Calculated properties

## Sn2CP4 [Aea2]
vdW-DF2 results
formation energy from the elements: 0.28 eV per atom

## CsScO2 [P4/nmm]
PBEsol results
formation energy from the elements: -2.76 eV per atom

## Au2Ni3AgIn2 [C222]
optB88-vdW results
remark: doubtful: it includes the strain energy of another functional's geometry
formation energy from the elements: 0.01 eV per atom

## Zn2GeO4 (zinc germanate) [I-42m]
PBEsol+D3(BJ) results
remark: doubtful: it includes the strain energy of another functional's geometry
formation energy from the elements: -1.58 eV per atom